Computed values

Hf2Pt3S7Se3 [Cm], sheet, 2 layers | HSE06+D3(BJ) | CBM effective mass 0.46 m_0